Calculated properties

r²SCAN run on TaNi₂Mo₈ (C2/m) finished: mean distance between the nickel site and the 8 closest atoms = 2.675 Å